Computed values

| compound | case | theory | remark | result |
|---|---|---|---|---|
| Ge(001) 2×1 surface without co-adsorbates | reaction Al(CH3)2* → AlCH3* + CH3* (decomposition of an adsorbed fragment; the group's CH3 moves to a surface Ge atom that is three or more bonds from its site, and its Al atom bonds to a surface Ge atom that is two bonds from its site) at the two atoms of one dimer (Ge-Al(CH3)2 and Ge-CH3), periodic surface cell, 2.56 nm² | transition-state theory on HSE06-D3(BJ)//r²SCAN+rVV10 | r2SCAN+rVV10 missed its lab check on barriers; a state with two lone dangling bonds may have a lower, spin-polarized form | decadic logarithm of the kinetic constant for passing over the barrier, k in s⁻¹, at 300 °C 6.5; decadic logarithm of the kinetic constant for passing over the barrier, k in s⁻¹, at 400 °C 7.3; decadic logarithm of the kinetic constant for passing over the barrier, k in s⁻¹, at 500 °C 7.9 |
| α-cristobalite SiO2(101) with 4.9 single silanols per nm² | reaction O-H* + CrCp2 → O-Cr(C5H5)* + CpH (first ligand exchange), 1.63 nm² cell | transition-state theory on r²SCAN+rVV10 | this method missed its lab check on barriers; a spin crossing wasn't calculated; the products lie above the transition state | log10 of the rate constant in s⁻¹ from the adsorbed state at 100 °C -1.2; log10 of the rate constant in s⁻¹ from the adsorbed state at 200 °C 1.7; log10 of the rate constant in s⁻¹ from the adsorbed state at 300 °C 3.5; log10 of the rate constant in s⁻¹ from the adsorbed state at 400 °C 4.9 |
| β-Si3N4(0001) terminated with 6.0 NH2 and 6.0 NH groups per nm² | reaction N-H* + CoCp(CO)2 → N-Co(CO)2* + CpH (first ligand exchange), periodic surface cell, 1.50 nm² | transition-state theory on rev-vdW-DF2//r²SCAN+rVV10 | r2SCAN+rVV10 missed its lab check on barriers | log10 of the rate constant in s⁻¹ from the adsorbed state at 100 °C -13.3; log10 of the rate constant in s⁻¹ from the adsorbed state at 200 °C -7.9; log10 of the rate constant in s⁻¹ from the adsorbed state at 300 °C -4.3; log10 of the rate constant in s⁻¹ from the adsorbed state at 400 °C -1.8 |
| otherwise hydrogen-terminated Si(001)-2×1 surface | reaction Ga(CH3)2* + H* → GaCH3* + CH4(g) (elimination from an adsorbed fragment; the group's CH3 leaves with the other site's H, and its Ga atom bonds to that site) at neighbouring atoms of two dimers in one row (Si-Ga(CH3)2 and Si-H), slab area 2.36 nm² per cell | transition-state theory on rev-vdW-DF2//r²SCAN+rVV10 | not checked against measurements | barrier-crossing rate constant at 400 °C expressed as log10(k/s⁻¹) -0.6; barrier-crossing rate constant at 600 °C expressed as log10(k/s⁻¹) 2.3; barrier-crossing rate constant at 800 °C expressed as log10(k/s⁻¹) 4.2; barrier-crossing rate constant at 1000 °C expressed as log10(k/s⁻¹) 5.5 |
| OH-terminated α-Al2O3(0001) with a bridging-OH coverage of 15.3 per nm² | reaction O-H* + Fe(iPr-amd)2 → O-Fe(iPr-amd)* + HiPr-amd (first ligand exchange; iPr-amd = N,N'-diisopropylacetamidinato), periodic surface cell, 1.37 nm² | transition-state theory on HSE06-D3(BJ)//r²SCAN+rVV10 | r2SCAN+rVV10 missed its lab check on barriers; crowded by its periodic images; the products lie above the transition state | log10 of the rate constant in s⁻¹ from the adsorbed state at 100 °C 9.6; log10 of the rate constant in s⁻¹ from the adsorbed state at 200 °C 10.3; log10 of the rate constant in s⁻¹ from the adsorbed state at 300 °C 10.7; log10 of the rate constant in s⁻¹ from the adsorbed state at 400 °C 11.1 |